{"compound": "interstitial O in amorphous In-Zn oxide (In:Zn = 1:3)", "system": "charge 0, as a peroxide ion, with O bonded to Zn at 1.98 Å, Zn at 2.00 Å, and O bonded to Zn at 1.99 Å, In at 2.14 Å", "method": "DFT-r2SCAN", "remark": "a learned potential made the glass", "r(O–O) [Å]": 1.496, "highest harmonic vibrational frequency of the defect atoms (host fixed) [cm-1]": 862, "average Bader effective charge of the O in question [e]": -0.71}
{"compound": "indium monoantimonide (InSb)", "system": "substitutional scandium impurity at the indium site, with the pure elements as reservoirs", "method": "rev-vdW-DF2 with HSE06 band edges", "remark": "an unsure finite-size correction; not checked against measurements", "formation energy with the Fermi level at midgap [eV]": -0.54, "favored charge state for the Fermi level at the gap center [e]": 0.00}
{"compound": "vacancy-compensated Y-doped Pca2₁ HfO2, Y on 6.25% of cation sites and vacancies on 1.56% of O sites", "system": "clamped to the polar phase's (001) plane at -2% biaxial strain, in its own lowest orientation, one quasi-random Hf30Y2O63 cell", "method": "DFT-PBEsol", "remark": "not checked against measurements", "short lattice constant of the pseudocubic cell [Å]": 4.932, "intermediate edge length of the pseudocubic cell [Å]": 5.136, "long-axis lattice parameter of the pseudocubic cell [Å]": 5.263}
{"compound": "gallium mononitride (GaN)", "system": "indium–manganese defect pair (In(Ga)–Mn(Ga)), charge -1, spin 5/2, about Cs symmetry, nucleus: Ga with 4 N at 1.91 to 1.96 Å, 3.23 Å from the atom with the most spin, mean of 2 alike", "method": "PBEsol on HSE06 geometries", "remark": "the isotropic part lacks core polarization", "isotropic hf interaction constant a of ⁶⁹Ga [MHz]": 12.2, "Ga-69 dipolar hyperfine constant A_dip (A∥ = A_iso + 2A_dip) [MHz]": 0.66}
{"compound": "diamond cubic Si", "space_group": "Fd-3m", "system": "Te on Si's site next to Te on Si's site, net spin 1 μB at charge +1 and 0 μB at charge 0", "method": "DFT-r2SCAN", "remark": "depends on the cell's size; such barriers missed their lab check, and real ones can be far lower", "classical electron capture barrier at charge +1 from the configuration coordinate diagram [eV]": 0.08, "Marcus barrier height for electron trapping at the defect with charge +1 [eV]": 0.06}
{"compound": "amorphous In-Zn oxide (In:Zn = 5:1)", "system": "O atom (of those within 4 Å) whose 1s level changes most at an O vacancy (charge 0)", "method": "r2SCAN with half a core hole", "remark": "such values missed their lab check; a learned potential made the glass; most sites may ionize in a larger cell; some sites aren't minima in HSE06; some sites include a lasting rearrangement of the glass", "ΔE_onset (O K-edge XAS, same atom with defect minus without, max over 21 sites) [eV]": -0.07, "1σ width of the distribution of O K-edge absorption onset shifts over 21 sites [eV]": 0.19, "E_onset(defect) − E_onset(defect-free) for the O K edge of the same atom, averaged over the 3 sites bound to 2 In and 2 Zn [eV]": -0.22, "shift of the O K-edge absorption onset relative to the same atom without the defect, mean over the 4 sites bonded to 3 In [eV]": -0.36, "E_onset(defect) − E_onset(defect-free) for the O K edge of the same atom, averaged over the 8 sites bound to 3 In and 1 Zn [eV]": -0.29, "shift of the O K-edge absorption onset relative to the same atom without the defect, mean over the 4 sites bonded to 4 In [eV]": -0.47}
{"compound": "diffusion of the W self-interstitial along the (103)[010] symmetric tilt grain boundary in C11b WSi2", "method": "RPBE", "remark": "not checked against measurements", "energy change on moving the defect from bulk WSi2 to the boundary (negative if energetically favourable) [eV]": -3.22}
{"compound": "ZrC", "space_group": "Fm-3m", "system": "interstitial Cd", "method": "PBEsol on r2SCAN geometries", "remark": "not checked against measurements; it pushes an atom of C off its site", "heat of solution of Cd from bulk cadmium [eV]": 7.57}
{"compound": "orthorhombic Hf0.5Zr0.5O2(100)/amorphous SiO2 stack", "system": "Si atom (bonded to 4 O at 1.58 to 1.69 Å; 2.6 Å from the defect's centre; 0.9 Å into the amorphous SiO2 from the interface) at an O vacancy (charge +2; 0.4 Å into the orthorhombic Hf0.5Zr0.5O2 from the interface) in a stack", "method": "PBEsol ΔSCF on HSE06 geometries", "remark": "atoms' shifts narrowly missed their lab check; one small model of the interface; the alloy is an ordered stand-in; the frozen core made Si's shifts 12% too large in test molecules", "EB − ⟨EB⟩ for Si 2p (average taken inside the amorphous SiO2 without the defect) [eV]": 0.55, "initial-state term of the Si 2p XPS chemical shift, measured from the mean peak position within the amorphous SiO2 layer of the model without the defect [eV]": 0.97, "ΔBE(Si 2p), final-state component, w.r.t. avg. BE inside defect-free a-SiO2 [eV]": -0.42}
{"compound": "transition state of the gas-phase abstraction Ru(C2H5)Cp(CO)2 + O → Ru(C2H4)Cp(CO)2 + OH", "system": "triplet path", "method": "ωB97X-D3(BJ)", "magnitude of ν_imag [cm-1]": 927, "Hirshfeld charge of the first reactant fragment [e]": 0.14, "α minus β electron population on the first reactant's atoms": 0.51}
{"compound": "surface reaction HCOO_ads → HCO_ads + O_ads on single-crystal Rh(100)", "method": "RPBE//rev-vdW-DF2", "remark": "not checked against measurements", "reaction energy with each species adsorbed separately [eV]": 0.38}
{"compound": "amorphous GaZnO_x (Ga/Zn = 1/2)", "system": "O atom (bonded to 2 Ga and 1 Zn; 3.61 Å from the defect) (the higher in coupling of 2 such) at an O vacancy (charge +2; the missing O was bonded to 4 Zn; nearest metals Zn at 2.2 Å, Zn at 2.6 Å, Zn at 2.8 Å, Ga at 3.1 Å and Zn at 3.3 Å)", "method": "DFT-r2SCAN", "remark": "such values missed their lab check; a learned potential made the glass; includes a lasting rearrangement of the glass", "C_Q(¹⁷O) [MHz]": 5.70, "quadrupolar asymmetry": 0.76}
{"compound": "amorphous GaZnO_x (Ga/Zn = 2/1)", "system": "Ga atom (bonded to 4 O; 3.80 Å from the defect) at an O vacancy with one H 3.4 Å away (charge +1; as H on metal; the missing O was bonded to 2 Ga and 1 Zn; the metals nearest to the vacant site are Ga at 1.7 Å, Ga at 2.0 Å, Zn at 2.1 Å, Ga at 3.3 Å and Zn at 3.4 Å)", "method": "LAK on r2SCAN geometries", "remark": "such values missed their lab check; a learned potential made the glass", "NQCC C_Q for Ga-71 [MHz]": 21.8}
{"compound": "gaseous SiH2FI", "system": "name: fluoroiodosilane", "method": "G0W0@ωB97X-D3(BJ)//ωB97X-D3(BJ)", "EB of occupied level 1 (numbered from the HOMO, degenerate levels grouped) [eV]": 10.4, "EB of occupied level 2 (numbered from the HOMO, degenerate levels grouped) [eV]": 12.2, "EB of occupied level 3 (numbered from the HOMO, degenerate levels grouped) [eV]": 13.4, "EB of occupied level 4 (numbered from the HOMO, degenerate levels grouped) [eV]": 16.1, "EB of occupied level 5 (numbered from the HOMO, degenerate levels grouped) [eV]": 16.5, "EB of occupied level 6 (numbered from the HOMO, degenerate levels grouped) [eV]": 16.5}
{"compound": "niobium trialuminide (NbAl3)", "space_group": "I4/mmm", "system": "phosphorus at an interstitial site, most stable site, P next to 5 Al and 3 Nb, host Al displaced off the lattice sites, P taken from P2 gas", "method": "r2SCAN+rVV10 on rescaled r2SCAN geometries", "remark": "not checked against measurements", "heat of solution without zero-point correction [eV]": 3.03, "solution energy with zero-point vibrational energy (ZPVE) evaluated at the r2SCAN level [eV]": 3.07}
{"compound": "aminated m-HfO2(001) with 3.8 bridging NH2/nm² and 3.8 bridging OH/nm²", "system": "O atom (bonded to H and C; donating an H bond to O) of intact adsorbed HCOOH, coverage 0.95 per nm²", "method": "HSE06 ΔSCF on r2SCAN+rVV10 geometries", "remark": "its lab check passed, but had no case like this; the surface is metastable, as it has a lower form; at best metastable, as a reacted form is lower", "O 1s binding energy (referenced to the vacuum level of the adsorbate-free surface, calibrated to one measured line) [eV]": 538.82, "EB(O 1s) − EB(substrate O 1s) [eV]": 4.12}
{"compound": "the reaction SiH2Cl2* → SiH2Cl* + Cl* on Ni/Si-terminated NiSi(111) precovered with 1.9 Me-amd per nm²", "system": "1.54 nm² cell, Me-amd: N,N'-dimethylacetamidinate", "method": "harmonic transition-state theory on optB88-vdW//rev-vdW-DF2", "remark": "the same calculation in rev-vdW-DF2 missed its lab check on clean surfaces' barriers; the layer rearranges into a higher form than its reference, and a lower one may exist; the search may have missed a lower arrangement of the layer; getting through the layer probably has a higher barrier; an earlier saddle may be higher", "log10 kb (s⁻¹ per site, unit coverages) at 300 °C": 3.4}
{"compound": "aluminium nitride (AlN)", "system": "substitutional potassium impurity at the aluminum site, net spin 0 μB at charge +2 and 1 μB at charge +1", "method": "DFT-HSE06", "remark": "the spin is unsure; may be a broken-symmetry spin state; such values missed their lab check", "Franck–Condon relaxation energy in charge state +2 after a vertical transition from charge state +1 [eV]": 0.76, "electron–phonon coupling strength (Huang–Rhys factor) in charge state +2, from the geometry of charge state +1": 12, "effective vibrational energy ħΩ of the charge +2 state along the +2/+1 configuration coordinate [meV]": 56, "Franck–Condon relaxation energy in charge state +1 after a vertical transition from charge state +2 [eV]": 0.71, "electron–phonon coupling strength (Huang–Rhys factor) in charge state +1, from the geometry of charge state +2": 10, "effective vibrational energy ħΩ of the charge +1 state along the +2/+1 configuration coordinate [meV]": 60}
{"compound": "isolated Au_ad on Al(111) (biaxial tension, ε = 1.5%)", "method": "DFT-PBEsol", "remark": "the same calculation in r2SCAN+rVV10 missed its lab check on metal adatoms", "Ead, free-atom reference (negative for exothermic adsorption) [eV]": -3.849}
{"compound": "calcium difluoride (CaF2)", "space_group": "Fm-3m", "system": "La(i) migration, path: the lowest for long-range travel, charge +3", "method": "DFT-HSE06", "remark": "not checked against measurements", "lowest principal component of the activation elastic dipole tensor, transition state minus the orientation average of the ground state (positive if the crystal expands) [eV]": 6.6, "intermediate principal value of the saddle-point elastic dipole tensor relative to the orientation-averaged ground state (positive = expansive) [eV]": 10.8, "largest principal value of the saddle-point elastic dipole tensor relative to the orientationally averaged ground-state dipole tensor (positive for lattice expansion) [eV]": 12.6}
{"compound": "amorphous InGaZnO_x (In/Ga/Zn molar ratio 3/1/1)", "system": "O atom (bonded to 2 In, 1 Ga and 1 Zn; 3.47 Å from the defect) at an O vacancy holding two H (charge +2; as one H on metal and a hydroxyl; the missing O was bonded to 4 In; nearest metals In at 2.1 Å, In at 2.5 Å, In at 2.6 Å, In at 3.1 Å and In at 3.7 Å)", "method": "HSE06 on r2SCAN geometries", "remark": "such values missed their lab check; a learned potential made the glass", "C_Q(¹⁷O) [MHz]": 2.57}
{"compound": "COOH adsorbed on Ir(211) precovered with 1.8 CH2CHCH2 per nm²", "system": "1.09 nm² cell", "method": "RPBE//rev-vdW-DF2", "remark": "the same calculation in rev-vdW-DF2 missed its lab check on clean surfaces", "formation energy referenced to gas-phase H2O, CH4 and H2 [eV]": 1.53, "adsorption energy penalty vs. the clean surface (positive = weaker binding) [eV]": 0.20}
{"compound": "sublimation 1/2 In2(dmae)2(Me)4(s) → InC6H16NO(g)", "system": "molecular crystal, space group Pna21", "method": "rev-vdW-DF2", "remark": "this method missed its lab check on differences between like compounds; this functional's sublimation energies depend on the pseudopotentials", "energy of sublimation in the static-lattice approximation [kJ/mol]": 129.2, "molar sublimation enthalpy Δ_subH_m(298 K) [kJ/mol]": 123.8}
{"compound": "divanadium nitride (V2N)", "space_group": "P-31m", "system": "B(i) migration, in the fastest direction, within the (001) plane, under 1 bar each of B2H6 and H2, as if the solution stayed dilute and no compound formed", "method": "RPBE + harmonic transition-state theory on rescaled r2SCAN geometries and vibrations", "remark": "not checked against measurements; the lowest interstitial has a host atom off its site, which may take a high barrier to reach; in the undisturbed crystal it would dissolve less, bind to vacancies more strongly and perhaps move faster; one saddle of the network is mostly a move of host atoms, with an assumed prefactor", "log10 permeability in atoms/(m·s) at 100 °C": -11.8}
{"compound": "one V atom on a free-standing 1H-WSe2 sheet with an O impurity on one Se site of the upper surface", "method": "rev-vdW-DF2 on r2SCAN+rVV10 geometries", "remark": "the same calculation in r2SCAN+rVV10 missed its lab check; the path crosses beside the opening", "penetration transition-state energy vs. free atom [eV]": -0.79, "energy at the top of the pass-through path measured from the adatom state on the pristine monolayer [eV]": 0.98}
{"compound": "Al2O3 on (0001)-oriented GaN", "system": "Ga atom (bonded to 3 N at 1.88 to 1.89 Å; 2.4 Å from the defect's centre; 1.2 Å into the GaN from the interface at the Ga face (0001) of GaN) at an O vacancy (charge +2; 1.1 Å into the amorphous Al2O3 from the interface at the Ga face (0001) of GaN) in a stack", "method": "PBEsol ΔSCF on HSE06 geometries", "remark": "atoms' shifts narrowly missed their lab check; one small model of the interface; the glass has partly ordered; includes a wider rearrangement of the stack", "XPS binding-energy shift of Ga 2p from the same atom's defect-free value [eV]": 1.00, "initial-state contribution to the Ga 2p core-level shift relative to the same atom without the defect [eV]": 1.24, "core-hole screening contribution to the Ga 2p shift with respect to the same atom in the absence of the defect [eV]": -0.24}
{"compound": "Si-site N complexed with H in the vicinity of the Si(001)–Si3N4 interface", "system": "2.1 Å into the Si from interface 1", "method": "DFT-r2SCAN", "remark": "one site in one model; one charge is only metastable; includes a wider rearrangement of the stack; the same calculation in HSE06 missed its lab check", "thermodynamic transition level ε(+2/+1) relative to the Si valence band maximum [eV]": -0.14, "thermodynamic transition level ε(+2/0) relative to the Si valence band maximum [eV]": -0.54, "thermodynamic transition level ε(+1/0) relative to the Si valence band maximum [eV]": -0.95}
{"compound": "third transition state in the aqueous cleavage of the Si-N bond of Si(NH2)(OH)2-NHSiH3 (a cluster model of silicon nitride) by HO2⁻ (keeping its O-O bond)", "system": "3 further explicit waters, etchant at 1 mol/L, associative path; at this point: Si-N breaks", "method": "B3LYP-D4/C-PCM", "Si–N distance to the leaving group [Å]": 2.664, "magnitude of the imaginary frequency ν‡ [cm-1]": 132}
{"compound": "initially bare 4H-SiC(11-20), after adsorbing 29.8 F per nm²", "system": "1.07 nm² cell", "method": "r2SCAN+rVV10", "remark": "a rebuilt layer, which a real surface needn't reach", "number of back bonds broken in the simulation cell": 28}
{"compound": "4-layer stack of MoSi2N4 in AbBcBbA BcCaCcB CaAbAaC BcCaCcB stacking", "system": "sites lettered from the bottom, anions in capitals", "method": "r2SCAN+rVV10", "remark": "not checked against measurements", "⟨φ⟩_2 − ⟨φ⟩_1 (layer averages of the electrostatic potential at the atoms, numbered from the lowest layer) [mV]": 132.9, "sheet density of electrons donated by layer 1 to layer 2 above [×10¹² cm⁻²]": -2.64, "⟨φ⟩_3 − ⟨φ⟩_2 (layer averages of the electrostatic potential at the atoms, numbered from the lowest layer) [mV]": 128.9, "sheet density of electrons donated by layer 2 to layer 3 above [×10¹² cm⁻²]": -2.67, "⟨φ⟩_4 − ⟨φ⟩_3 (layer averages of the electrostatic potential at the atoms, numbered from the lowest layer) [mV]": -129.5, "sheet density of electrons donated by layer 3 to layer 4 above [×10¹² cm⁻²]": 2.64}
{"compound": "the aqueous oxidation of the Si-H bond of Si(OSiH3)3-H (a cluster model of silicon's native oxide) by H2SO5", "system": "3 further explicit waters, etchant at 1 mol/L, its parts already together, multistep oxidation", "method": "ωB97M-V/SMD//B3LYP-D4", "remark": "this method missed its lab check", "electronic energy of the pre-reaction complex with respect to the separated reactants [kJ/mol]": -30.5, "electronic energy of the adduct intermediate relative to the separated reactants [kJ/mol]": 21.8, "electronic energy of the second transition state relative to the separated reactants (H-O forms, Si-H breaks, O-O breaks and 2 H transfers) [kJ/mol]": 62.6, "electronic energy of the post-reaction complex with respect to the separated reactants [kJ/mol]": -503.5}
{"compound": "β-Si3N4(0001) (NH2: 6.0/nm², NH: 6.0/nm²)", "system": "reaction N-H* + SiMe(OMe)3 → N-SiMe(OMe)2* + MeOH (first ligand exchange), 1.50 nm² cell", "method": "RPBE//r2SCAN+rVV10", "remark": "r2SCAN+rVV10 missed its lab check on barriers; a higher saddle may lie on the way", "E_act (adsorbed reactants → TS) [eV]": 1.67, "barrier height measured from the separated reactants [eV]": 1.92, "activation barrier for the reverse reaction, starting from the adsorbed products [eV]": 0.80, "overall energy barrier including desorption (largest rise from any state to a subsequent one) [eV]": 1.92}